DFT (r2SCAN) gives BiSb3Nb4O16 in P1 a formation energy of -2.27 eV per atom. PBEsol+D3 gives CaBiBO4 in C2/m a formation energy of -2.43 eV per atom. hybrid DFT (HSE06) gives In3GaP4 in P-43m (remark: doubtful: it includes the strain energy of another functional's geometry) a formation energy of -0.36 eV per atom. DFT (PBEsol) gives RbIrSe2 in P-3m1 a formation energy of -0.61 eV per atom.